r2SCAN+rVV10 predicts that HCl on Si(110) terminated by one H atom per surface Si atom (0.80 intact molecules per nm²) (remark: not checked against measurements) has an adsorption energy (negative if bound) of -0.14 eV.

rev-vdW-DF2 gives CH₂ adsorbed on Ru(0001) precovered with 1 ML H in fcc hollows (0.99 intact molecules per nm²) (remark: not checked against measurements; a bond of the surface opens) an adsorption energy (negative if bound) of -4.05 eV.

r2SCAN+rVV10 predicts that HCOOH/r-SnO₂(110) (clean) (0.78 intact molecules per nm²) (remark: depends on the slab's thickness; at best metastable, as a reacted form is lower in r2SCAN+rVV10) has an adsorption energy (negative if bound) of -1.47 eV.

HSE06-D3//r2SCAN+rVV10 gives N2H4 adsorbed on amorphous SiO2 with 4.1 OH per nm² (coverage 0.69 per nm², intact) (remark: the same calculation in r2SCAN+rVV10 missed its lab check; one small patch, and a learned potential made the glass; the surface is metastable, as it has a lower form) an adsorption energy (negative if bound) of -1.10 eV.

rev-vdW-DF2//r2SCAN+rVV10 gives Al(iPr)3 adsorbed on hydroxylated α-Al2O3(0001), with 15.3 bridging OH per nm² (coverage 0.73 per nm², intact) (remark: not checked against measurements) an adsorption energy (negative if bound) of -1.38 eV.

r2SCAN+rVV10//rev-vdW-DF2 predicts that MoO₂ on C-precovered Mo(110) (7.1 C/nm²) (supercell area of 1.12 nm²) (remark: the same calculation in rev-vdW-DF2 missed its lab check on clean surfaces; the surface itself rearranges; the layer rearranges into a higher form than its reference, and a lower one may exist; the layer has a lower arrangement that the search missed; the search may have missed a lower arrangement of the layer; may include a further rebuilding of the surface) has an adsorption energy (negative if bound) of -7.60 eV.

r2SCAN+rVV10 predicts that AsH₃/a-InGaZnO₄ with 6.9 surface OH groups per nm² (0.86 intact molecules per nm²) (remark: not checked against measurements; one small patch, and a learned potential made the glass; the surface is metastable, as it has a lower form) has an adsorption energy (negative if bound) of -0.45 eV.

HSE06-D3//r2SCAN+rVV10 gives CH4 adsorbed on amorphous HfO2 with 6.7 OH per nm² (coverage 0.84 per nm², intact) (remark: not checked against measurements; one small patch, and a learned potential made the glass) an adsorption energy (negative if bound) of -0.34 eV.